RuAl(110) [Pm-3m] contact to BaTiO3(100) [P4mm]; r²SCAN+rVV10 with HSE06 band edges (remark: this method failed a lab check: a barrier's change between two metals on one substrate); n-SBH: 0.50 eV; p-SBH: 2.78 eV
AlGaAs2/a-AlO1.29N0.14 interface; dielectric-dependent PBE0 (remark: a learned potential made the glass; this method failed its lab check); calculated band-gap energy of the gate insulator: 6.479 eV
InAs1−xPx (x = 0.1875)/InAs1−xPx (x = 0.0625), pseudomorphic on InP0.8125Sb0.1875(001); HSE06+SOC; band offset CBM(InAs0.9375P0.0625) − CBM(InAs0.8125P0.1875): -0.058 eV; band offset VBM(InAs0.8125P0.1875) − VBM(InAs0.9375P0.0625): -0.064 eV; calculated band gap Eg of InAs0.8125P0.1875: 0.493 eV; calculated band gap Eg of InAs0.9375P0.0625: 0.370 eV
Ta(100) [Im-3m] contact to NiSi3P4(100) [I-42m]; r²SCAN+rVV10 with HSE06 band edges (remark: this method failed a lab check: a barrier's change between two metals on one substrate); n-SBH: 0.51 eV; p-SBH: 0.41 eV